Computed values

We ran r2SCAN+U on Sr3V2Re2O12 (P4/mmm) and found that its enthalpy of formation is -2.61 eV per atom. When AlCrCl6 (R3) is calculated with r2SCAN+U, the calculated minimum vertical gap between the valence and conduction bands is 2.92 eV. We ran r²SCAN on SrCa3Cu2 (Amm2) and found that its ρ_calc is 2.91 g/cc, its crystal binding energy relative to isolated atoms is 2.70 eV per atom and its DOS at the Fermi level is 0.73 per eV per atom. When FeVO(PO4) (P-1) is calculated with r2SCAN+U (remark: the magnetic order is undecided), the net spin moment is 0.50 μB per atom.